{"formula": "Ruddlesden–Popper Ba3Sn2O7", "xc": "Boltzmann equation in r²SCAN", "wave-like tunneling fraction of the lattice thermal conductivity at room temperature calculated with r2SCAN [%]": 5.46, "lattice thermal conductivity anisotropy ratio κ_max/κ_min at room temperature (BTE, r2SCAN)": 1.87, "smallest eigenvalue of the κ_L tensor at room temperature (r2SCAN-BTE) [W m⁻¹ K⁻¹]": 3.35, "average frequency-normalised phonon broadening at room temperature at the r2SCAN level [%]": 2.4, "mean κ_lat at room temperature obtained by solving the phonon Boltzmann equation with r2SCAN force constants [W m⁻¹ K⁻¹]": 5.29}
{"formula": "Ba4Zr3O10", "sg": "I4/mmm", "xc": "r2SCAN", "atomic volume [Å3/atom]": 16}
{"formula": "In2PbSe", "sg": "I-42d", "xc": "r²SCAN with spin-orbit coupling", "E_inv (r2SCAN, negative for inverted bands) [eV]": -1.23}
{"formula": "orthorhombic In2Mo3O12", "xc": "HSE06", "atomic volume [Å3/atom]": 19}
{"formula": "BaCu2Al3", "sg": "Cmcm", "xc": "r2SCAN", "atomic volume [Å3/atom]": 19}
{"formula": "BaCuCl3", "sg": "Cmcm", "xc": "HSE06", "theoretical direct gap E_g^dir [eV]": 4.08}
{"formula": "double perovskite NaLa2TaO6", "xc": "MPB, on r²SCAN with the gap of HSE06", "minimum wavelength for anomalous GVD in a waveguide [nm]": 575}
{"formula": "Nd2Rh2Pd4B(102) surface", "sg": "P4/mmm", "xc": "r2SCAN", "γ_surf [J/m²]": 1.7}
{"formula": "TcAl2", "sg": "Fddd", "xc": "r2SCAN", "heat of formation [eV per atom]": -0.5}
{"formula": "Mn3O2F4", "sg": "P42/mnm", "xc": "r²SCAN+U", "atomic volume [Å3/atom]": 12}
{"formula": "Sc3Ti5N8", "sg": "R-3m", "xc": "PBEsol", "atomic volume [Å3/atom]": 10}
{"formula": "cubic KClO4", "sg": "F-43m", "xc": "BSE on r²SCAN", "chlorine K-edge XANES linear dichroic signal [Mb]": 0.00, "energy of the first Cl K-edge peak below the conduction band minimum (BSE) [eV]": 4.1}
{"formula": "Mg3BN3", "sg": "P63cm", "xc": "HSE06", "net magnetization [Bohr magnetons per atom]": 0.0}
{"formula": "double perovskite LiLa2MoO6", "xc": "r²SCAN+U, from the elastic constants", "longitudinal sound velocity v_l (polycrystalline average) [km s⁻¹]": 5.22, "polycrystalline transverse sound velocity [km s⁻¹]": 2.87, "Debye temperature θ_D calculated from elastic constants [K]": 405}
{"formula": "Tb(10-11) surface", "sg": "R-3m", "xc": "r²SCAN+rVV10", "γ_surf [J/m²]": 1.2}
{"formula": "MoIr2", "sg": "Pnma", "xc": "r2SCAN", "shear modulus G [GPa]": 200, "modulus of elasticity [GPa]": 503}
{"formula": "La3YO6", "sg": "R-3", "xc": "r²SCAN with the gap of HSE06, with independent particles", "largest principal static electronic refractive index n(0)": 1.93, "single-oscillator energy E_0 [eV]": 9.9}
{"formula": "Gd2AsO5", "sg": "P4/n", "xc": "r2SCAN", "heat of formation [eV per atom]": -2.9}
{"formula": "Ag2GaBSe4", "sg": "I-4", "xc": "DD-r²SCANH with spin-orbit coupling", "DD-r2SCANH minimum direct gap minus fundamental gap [eV]": 0.01}
{"formula": "Zn2TaN3", "sg": "Cmc21", "xc": "an optimally tuned hybrid (PBE-based, with a spin-orbit correction)", "offset of the lowest direct gap above the band gap, calculated with the optimally tuned hybrid [eV]": 0.07}
{"formula": "Ti2Si2O7", "sg": "C2/m", "xc": "r²SCAN+rVV10", "atomic volume [Å3/atom]": 11}
{"formula": "Y5Ag2Bi", "sg": "I4/mcm", "xc": "Ziman's formula (on r²SCAN's electron-phonon coupling, with PBEsol's spin-orbit correction)", "d ln ρ_e-ph/dT at room temperature (r2SCAN, SOC-corrected where applicable) [% per K]": 0.344}
{"formula": "K2SnBi(010) surface", "sg": "Pbcm", "xc": "r2SCAN", "γ_surf [J/m²]": 0.3}
{"formula": "Ca2Sn2Bi", "sg": "Cmmm", "case": "no spin", "xc": "r²SCAN+rVV10", "heat of formation [eV per atom]": -0.6}